First-principles data

Q: What does r²SCAN with HSE06 band edges give for La in contact with AlN(000-1) (remark: this method failed its lab check)?
A: The electron injection barrier is 2.24 eV and the hole injection barrier is 3.36 eV.

Task: estimate the r²SCAN result for ZrCu5 in contact with CdZnTe2(001).
Answer: γ_int 0.53 J/m²

Task: estimate the r²SCAN+rVV10 result for the interface between TiN(001) and Al-terminated AlB2(0001) (remark: this method failed its lab check).
Answer: reversible work per unit area to separate the interface into two free surfaces 1.51 J/m², work of adhesion (lesser of the work of separation and twice the metal surface energy) 1.51 J/m² and angle of contact 99 deg

Task: estimate the r²SCAN with HSE06 band edges result for crystalline Hf3YC4 on amorphous ZrO2 with 7 O/nm² between them (remark: a learned potential made the glass; doubtful).
Answer: hole injection barrier 3.979 eV

Task: estimate the r²SCAN with HSE06 band edges result for crystalline Be/a-Al2O3, with 4.5 O/nm² at the interface (remark: a learned potential made the glass; doubtful).
Answer: hole injection barrier 4.502 eV

Task: estimate the r²SCAN+rVV10 with HSE06 band edges result for Pmmn CuTe(001) on I41/amd HfSiO4(100) (remark: this method failed a lab check: a barrier's change between two metals on one substrate).
Answer: electron injection barrier 3.07 eV and hole injection barrier 4.22 eV

Q: What does r²SCAN+rVV10 give for the cubic ZrC(100)/cubic YP(100) interface?
A: The work per unit area to separate the interface into two free surfaces is 1.05 J/m², the shortest distance across the interface is 1.84 angstrom and the contact potential difference Φ(ZrC) − Φ(YP) is 0.17 eV.

Q: What does r²SCAN+rVV10 with HSE06 band edges give for orthorhombic LaOS(201) with a tetragonal AlInAs2(001) [zincblende (100)] overlayer?
A: The valence band offset of AlInAs2 with respect to LaOS is 0.60 eV and the conduction band offset of AlInAs2 with respect to LaOS is -0.52 eV.

Task: estimate the r²SCAN+rVV10 with HSE06 band edges result for the interface between Tl(0001) and β-silicon nitride-structured Si3N4(0001).
Answer: electron injection barrier 3.68 eV

Q: What does r²SCAN+rVV10 with HSE06 band edges give for Pt(001) on Hf-ended SrHfO3(101) (orthorhombic perovskite structure)?
A: The electron injection barrier is 3.31 eV.

Q: What does r²SCAN+rVV10 give for the orthorhombic W2C(010)/layered LiNbO2(0001) interface?
A: The shortest distance across the interface is 2.08 angstrom and the interface dipole potential is 2.75 eV.

Task: estimate the r²SCAN+rVV10 result for the trigonal Er2O2Se(0001)/cubic Cs2TeCl6(111) interface.
Answer: work per unit area to separate the interface into two free surfaces 0.41 J/m², shortest distance across the interface 3.13 angstrom and interface dipole potential 0.97 eV

Task: estimate the r²SCAN+rVV10 result for I41/amd TiO2(112) on monolayer MoS2 (remark: this method missed its lab check).
Answer: bulk static εzz of the film material (z along the film normal) 50.9 and optical permittivity ε_opt of the film material (bulk crystal, along the film normal) 6.07

Task: estimate the r²SCAN result for amorphous Pr0.7Ga0.3O1.5 on Ge (remark: a learned potential made the glass; this method failed its lab check).
Answer: insulator mass density ρ 5.974 g/cm3 and high-frequency dielectric constant of the insulator 3.870

Task: estimate the r²SCAN+rVV10 result for the interface between Sn(100) and CeO2(110) (remark: this method failed a lab check: a work of adhesion's change between two substrates).
Answer: reversible work per unit area to separate the interface into two free surfaces 1.15 J/m² and work of adhesion (lesser of the work of separation and twice the metal surface energy) 1.15 J/m²

Task: estimate the r²SCAN result for Sn_Si substitutional impurity at the NiSi(212)∥Si(001) interface (areal density 1.69 × 10¹⁴ cm⁻²) (remark: an idealized interface; this method failed its lab check).
Answer: ΔφBn, doped minus clean interface -0.05 eV